Simulation summary

Formula	Symmetry	Functional	Result
lanthanum rhodium arsenide (La2Rh3As)	R-3m	DFT-r2SCAN	states at the Fermi level per eV per atom of its element (La 5d) 0.73; states at the Fermi level per eV per atom of its element (La 4f) 0.10; states at the Fermi level per eV per atom of its element (Rh 4d) 0.42; states at the Fermi level per eV per atom of its element (As 4s) 0.11; states at the Fermi level per eV per atom of its element (As 4p) 0.19
intermetallic U6Mn	I4/mcm	DFT-r2SCAN	states at the Fermi level per eV per atom of its element (U 6d) 0.33; states at the Fermi level per eV per atom of its element (U 5f) 1.65; states at the Fermi level per eV per atom of its element (Mn 3d) 0.66
manganese aluminum chromium selenide (MnAlCr2Se6)	R3	DFT-r2SCAN	states at the Fermi level per eV per atom of its element (Mn 3d) 0.55; states at the Fermi level per eV per atom of its element (Al 3p) 0.057; states at the Fermi level per eV per atom of its element (Cr 3d) 0.24; states at the Fermi level per eV per atom of its element (Se 4p) 0.33
intermetallic Rh2AuGa2	P4/mbm	DFT-r2SCAN	states at the Fermi level per eV per atom of its element (Rh 4d) 0.49; states at the Fermi level per eV per atom of its element (Au 5d) 0.15; states at the Fermi level per eV per atom of its element (Ga 4s) 0.030; states at the Fermi level per eV per atom of its element (Ga 4p) 0.34
intermetallic Mn2AgAu8	C2/m	DFT-r2SCAN	states at the Fermi level per eV per atom of its element (Mn 3d) 0.31; states at the Fermi level per eV per atom of its element (Ag 4d) 0.052; states at the Fermi level per eV per atom of its element (Au 5d) 0.076
calcium rhodium gallium boride (Ca2Rh5GaB2)	P4/mbm	DFT-r2SCAN	states at the Fermi level per eV per atom of its element (Ca 3d) 0.10; states at the Fermi level per eV per atom of its element (Rh 4d) 0.33; states at the Fermi level per eV per atom of its element (Ga 4s) 0.010; states at the Fermi level per eV per atom of its element (Ga 4p) 0.24; states at the Fermi level per eV per atom of its element (B 2p) 0.16
LaNiPdSbAs	P4/nmm	DFT-r2SCAN	states at the Fermi level per eV per atom of its element (La 5d) 0.34; states at the Fermi level per eV per atom of its element (La 4f) 0.086; states at the Fermi level per eV per atom of its element (Ni 3d) 0.42; states at the Fermi level per eV per atom of its element (Pd 4d) 0.33; states at the Fermi level per eV per atom of its element (Sb 5s) 0.034; states at the Fermi level per eV per atom of its element (Sb 5p) 0.21
intermetallic YRh4In	F-43m	DFT-r2SCAN	states at the Fermi level per eV per atom of its element (Y 4d) 0.72; states at the Fermi level per eV per atom of its element (Rh 4d) 1.25; states at the Fermi level per eV per atom of its element (In 5s) 0.23; states at the Fermi level per eV per atom of its element (In 5p) 0.20
zirconium sulfide (Zr5S2)	C2/c	DFT-r2SCAN	states at the Fermi level per eV per atom of its element (Zr 4d) 0.69; states at the Fermi level per eV per atom of its element (S 3p) 0.048
intermetallic Sr2Au3Zn4Al	P-4m2	DFT-r2SCAN	states at the Fermi level per eV per atom of its element (Sr 4d) 0.78; states at the Fermi level per eV per atom of its element (Au 5d) 0.070; states at the Fermi level per eV per atom of its element (Zn 3d) 0.007; states at the Fermi level per eV per atom of its element (Al 3p) 0.66
intermetallic Th2OsZn	P21/m	DFT-r2SCAN	states at the Fermi level per eV per atom of its element (Th 6d) 0.70; states at the Fermi level per eV per atom of its element (Th 5f) 0.20; states at the Fermi level per eV per atom of its element (Os 5d) 0.28; states at the Fermi level per eV per atom of its element (Zn 3d) 0.011
intermetallic PtAg3	R-3m	DFT-r2SCAN	states at the Fermi level per eV per atom of its element (Pt 5d) 0.59; states at the Fermi level per eV per atom of its element (Ag 4d) 0.040
ordered Mg0.5Zn0.5Al	I4/mmm	DFT-r2SCAN	states at the Fermi level per eV per atom of its element (Zn 3d) 0.014; states at the Fermi level per eV per atom of its element (Al 3p) 0.37
NaAg2IrBr8	P-1	r2SCAN+rVV10	states at the Fermi level per eV per atom of its element (Ag 4d) 0.30; states at the Fermi level per eV per atom of its element (Ir 5d) 0.35; states at the Fermi level per eV per atom of its element (Br 4p) 0.23
intermetallic Sr2AgZn4In3	P-4m2	DFT-r2SCAN	states at the Fermi level per eV per atom of its element (Sr 4d) 0.77; states at the Fermi level per eV per atom of its element (Ag 4d) 0.056; states at the Fermi level per eV per atom of its element (Zn 3d) 0.010; states at the Fermi level per eV per atom of its element (In 5s) 0.037; states at the Fermi level per eV per atom of its element (In 5p) 0.62
yttrium gold silicide (YAu4Si2)	Cmmm	DFT-r2SCAN	states at the Fermi level per eV per atom of its element (Y 4d) 0.40; states at the Fermi level per eV per atom of its element (Au 5d) 0.077; states at the Fermi level per eV per atom of its element (Si 3p) 0.24